First-principles data

Within rev-vdW-DF2//r2SCAN+rVV10, the reaction Ru(chd)(CO)3 → Ru(chd)(CO)2* + CO (neutral ligand's displacement; chd = 1,3-cyclohexadiene) on α-cristobalite SiO2(101) with 4.9 single silanols per nm² (1.63 nm² cell) (remark: not checked against measurements) is found to have a surface reaction barrier from the adsorbed reactant, E_act of 1.52 eV, an E_TS − E(separated reactants) of 0.97 eV, a reverse barrier from the adsorbed products of 0.13 eV and an effective energy barrier including the desorption step (largest climb from any state to any later state) of 1.55 eV.